## ZnGaAsO (space group Pca21), no spin
r2SCAN+rVV10 results
E_f: -0.9 eV/atom